* Al(NMe2)3 adsorbed on hydroxylated monoclinic ZrO2(-111), with 4.5 bridging OH per nm², molecularly adsorbed at 0.75 per nm²: r2SCAN+rVV10 (remark: not checked against measurements; counts from the monomer, though the vapour can be largely dimers; a bond of the surface opens) ΔE_ads (negative means binding) -3.43 eV
* polar orthorhombic (Pca21) HfO2, clamped to the polar phase's (001) plane at +1% biaxial strain, in its own lowest orientation: PBEsol (remark: not checked against measurements) theoretical bandgap energy 4.36 eV
* gas-phase ion-pair formation e⁻ + AlMe3(thf) → AlMe2(thf)⁺ + CH3⁻ + e⁻, thf: tetrahydrofuran: r2SCAN-D4//ωB97X-D3(BJ) (remark: not checked against measurements) minimum energy thermochemically required for the reaction at 0 K 8.09 eV
* CH3* dissociation to CH2* and H* on the Mo(110) surface at a precoverage of 5.3 CH3 nm⁻², surface cell area 1.12 nm²: optB88-vdW//rev-vdW-DF2 (remark: not checked against measurements; the layer rearranges into a higher form than its reference, and a lower one may exist) reaction energy with each species adsorbed separately -0.43 eV
* RuSi(110) surface in the CsCl structure, terminated by Ru and Si together, with adsorbed F atoms, surface cell area 0.97 nm²: rev-vdW-DF2 (remark: not checked against measurements; the surface itself rearranges; at best metastable in rev-vdW-DF2; lies above a mixture of thinner and denser layers in rev-vdW-DF2; may be far too high, as forms that rebuild the surface were set aside) E_form per adsorbate (mean, 14.4 nm⁻², F2(g) reference) -3.17 eV, E_form per adsorbate (mean, 15.4 nm⁻², F2(g) reference) -3.20 eV
* (Mg, V)-codoped AlN in the rocksalt structure (16.7% and 8.33% of cation sites, respectively), no applied stress, one SQS realization with cell contents Al36Mg8V4N48: LDA (remark: the same calculation in r2SCAN+rVV10 missed its lab check) relative energy with respect to the wurtzite phase 96.8 meV per formula unit
* aluminum nitride in #186, ordered alloy with C substituting for 1 of 8 N atoms, wurtzite structure, neutral Al8N7C cell of symmetry Cm, in shear on (10-10) along [-12-10], other stresses relaxed: r2SCAN (remark: the cell distorts with no load, and only one orientation of that was followed) normal strain εn across the shear plane at γ = 21% 1.9 %, normal strain εn across the shear plane at γ = 22.8% 2.1 %, normal strain εn across the shear plane at γ = 24.5% 2.3 %
* bare Cu(111) versus hydroxylated monoclinic ZrO2(-111), with 4.5 bridging OH per nm², initial uptake of HfCl4 after the inhibitor pyridine (100 Pa; a full layer wherever it stays), precursor at 10 Pa: transition-state theory on optB88-vdW//r2SCAN+rVV10 (no better than guessing on published processes) (remark: r2SCAN+rVV10 missed its lab check on sticking probabilities; first steps on ideal surfaces, not a film's selectivity; the limits are for a further step that takes 1 s or no time; this approach missed its lab check on selectivity; uptake on Cu(111) is rough; uptake on ZrO2 may be too high) lower bound on the uptake rate on Cu(111) relative to that on ZrO2 at 150 °C, as log10 -8.1, lower bound on the uptake rate on Cu(111) relative to that on ZrO2 at 250 °C, as log10 -9.6, lower bound on the uptake rate on Cu(111) relative to that on ZrO2 at 350 °C, as log10 -10.6, upper limit of the log10 uptake-rate ratio Cu(111)/ZrO2 at 150 °C 0.0, upper limit of the log10 uptake-rate ratio Cu(111)/ZrO2 at 250 °C 0.0, upper limit of the log10 uptake-rate ratio Cu(111)/ZrO2 at 350 °C 0.0
* 5-atom Au cluster on Ru(0001), with a full layer of H in fcc hollows, lowest-energy non-flat-lying structure: r2SCAN+rVV10 minimum Au-Au interatomic distance in the cluster 2.66 Å, d_min to surface H 1.95 Å, Σq_Bader over the cluster atoms -0.22 e, Hirshfeld-partitioned net spin moment on the supported cluster 0.0 μ_B, metal–support adhesion energy of the whole cluster, with the free cluster held in its adsorbed shape (positive if bound) 6.17 eV
* c-silicon, defect pair of a substitutional C impurity and a Co interstitial defect, charge 0, spin 1/2, about C2v symmetry, nucleus: Co with 9 Si at 2.34 to 2.66 Å, part of the defect and with the most spin: DD-PBE0 on HSE06 geometries spin-up minus spin-down electron count in the atom's Voronoi cell 0.927 electrons
* aqueous [TaO(C2HO4)(C2O4)(H2O)2], pentagonal bipyramidal, singlet, ligand bound by 4 carboxyl O, protonated at carboxyl O; ligand, in any protonation state: oxalate: ωB97M-V/SMD//B3LYP-D4 with 12 explicit outer waters total IAO charge on the outer water molecules 0.26 e
* surface step TiF4* + H* ⟶ TiF3* + HF* on Al3Ti(110) terminated by Al: rev-vdW-DF2 (remark: the saddle is only one stage's, and another may be higher; DFT didn't follow the whole path) breaking Ti-F bond distance at the TS 3.73 Å, length of the forming F-H bond in the transition state 0.95 Å, magnitude of the TS imaginary frequency with the slab atoms held fixed 38 cm^-1, net QTAIM charge on the adsorbate in the transition state -1.44 e, ΔE_ZPE‡ for the forward reaction 0.03 eV
* gas-phase DEA reaction e⁻ + TiI → Ti⁻ + I: CCSD(T)//ωB97X-D3(BJ) (remark: not checked against measurements; includes a large, rough spin-orbit shift) minimum energy thermochemically required for the reaction at 0 K 2.86 eV
* wurtzite GaN with Lu on 16.7% of the cation sites, (0001) film at +3% biaxial strain, one quasi-random Ga40Lu8N48 cell: r2SCAN+rVV10 average volume per cation 25.01 Å³, c/a 1.518, average internal structural parameter u 0.3919, mean biaxial stress (tension positive) 9.5 GPa
* β-Ga2O3 in C2/m, Re on Ga's site, on the 4i site with 6 O neighbours at a mean 2.00 Å: DD-RSH-CAM (remark: spin-orbit coupling matters here, and is left out; less sure for a partly filled d or f shell; the carriers may be the host's own; a charge may not be stable; the host's gap may be too wide) ε(4+/3+) − Ev 1.04 eV, Ec − ε(4+/3+) 4.70 eV
* ScRh6P4 in P-6, r2SCAN structure: LAK + Boltzmann transport with a constant mean free path (remark: not checked against measurements) transverse ordinary magnetoresistance Δρ/ρ0 (three-axis mean, B × mean free path = 100 T·nm) 1.2 %, transverse ordinary magnetoresistance Δρ/ρ0 (three-axis mean, B × mean free path = 1000 T·nm) 34 %, longitudinal orbital MR (three-axis average, field × mean free path = 100 T nm) 0.55 %, longitudinal orbital MR (three-axis average, field × mean free path = 1000 T nm) 14 %
* hydroxylated α-Al2O3(0001), with 15.3 bridging OH per nm², reaction O-AlMe(OiPr)* → O-AlMe(OH)* + MeCH=CH2 (alkene elimination; following O-H* + AlMe2(OiPr) → O-AlMe(OiPr)* + CH4; the grafted Al is bonded to one O and one OH of the surface), 1.37 nm² cell: transition-state theory on RPBE//r2SCAN+rVV10 (remark: not checked against measurements) log10(k/s⁻¹) at 100 °C -15.8, log10(k/s⁻¹) at 200 °C -9.8, log10(k/s⁻¹) at 300 °C -5.8, log10(k/s⁻¹) at 400 °C -3.0
* gaseous Sn(O)Me⁻, singlet, anion of: methyloxotin: ωB97X-D3(BJ) d(Sn–O) 1.876 Å, d(Sn–C) 2.251 Å, bond angle ∠(C–Sn–O) 101 °
* α-cristobalite SiO2(101) with 4.9 single silanols per nm², reaction O-Mo(NtBu)2(NMe2)* + H → O-Mo(NtBu)2* + HNMe2 (ligand's removal by a hydrogen atom; following O-H* + Mo(NtBu)2(NMe2)2 → O-Mo(NtBu)2(NMe2)* + HNMe2; the grafted Mo is bonded to one O of the surface), 1.63 nm² cell: transition-state theory on RPBE//r2SCAN+rVV10 (remark: not checked against measurements; the surface has already gained unpaired spins) log10(k/s⁻¹) from the adsorbed state at 100 °C 10.9, log10(k/s⁻¹) from the adsorbed state at 200 °C 11.3, log10(k/s⁻¹) from the adsorbed state at 300 °C 11.6, log10(k/s⁻¹) from the adsorbed state at 400 °C 11.9
* Al(CH3)3I* + ScI2* -> Al(CH3)2I* + Sc(CH3)I2* on Al/Sc-terminated Al3Sc (111): harmonic transition-state theory on RPBE//rev-vdW-DF2 (remark: the saddle is only one stage's, and another may be higher; DFT didn't follow the whole path) log10 of the backward rate constant in site⁻¹ s⁻¹ at 300 °C and unit coverages 6.2
* gas-phase reaction Ge(OiPr)2 → GeH(OiPr) + Me2CO: transition-state theory on CCSD(T)//PBE0-D3(BJ) (remark: not checked against measurements; the saddle lies below the separated products) lg(k∞/s⁻¹) at T = 200 °C -2.2, lg(k∞/s⁻¹) at T = 300 °C 0.6, lg(k∞/s⁻¹) at T = 400 °C 2.5
* the reaction Mo(OH)Cl4* + H* → MoCl4* + H2O* on Si-terminated Mo3Si(110): RPBE//rev-vdW-DF2 (remark: only an estimate, as no saddle converged; further bonds break past the saddle) ΔE‡ from the separately adsorbed reactants 1.45 eV
* extra magnesium atom in amorphous SiO2 with an OH content of one group per six Si atoms, Fermi energy at midgap: HSE06 on r2SCAN geometries (remark: not checked against measurements; the glass is a bond-switching model) equilibrium charge state 2 e
* amorphous gallium zinc oxide with an atomic Ga:Zn ratio of 1:2, Zn atom (bonded to 4 O; 3.92 Å from the defect) at interstitial H (charge +1; as a hydroxyl; nearest metals Ga at 2.4 Å, Zn at 2.5 Å, Zn at 2.6 Å, Ga at 2.8 Å and Zn at 3.1 Å): r2SCAN (remark: such values missed their lab check; a learned potential made the glass) QCC C_Q for Zn-67 19.2 MHz, electric field gradient asymmetry parameter 0.44